First-principles data

Ti2Ag in P63/mmc, No. 194
functional: r²SCAN
density of states within about 0.2 eV of the Fermi level: 1.127 states/eV per atom
spin polarisation near the Fermi level: -7.92 %
largest spin moment on one atom: 1.171 μB

Ni3Sn2Bi2 in Cm, -1% biaxial strain in the (010) plane
functional: DFT-LDA
remark: doubtful: the k-mesh, or the interpolation on it, may be too coarse
density of states within about 0.2 eV of the Fermi level: 0.423 states/eV per atom